First-principles data

bare Co(0001) facet, reaction Pt(MeCp)Me3 → Pt(MeCp)Me2* + Me* (dissociative adsorption), 0.84 nm² surface cell / r²SCAN+rVV10 / Bader net atomic charge on the reacting Co atom, transition state: 0.08 e / Bader net atomic charge on the reacting Pt atom, transition state: 0.48 e / Bader net atomic charge on the reacting C atom, transition state: -0.46 e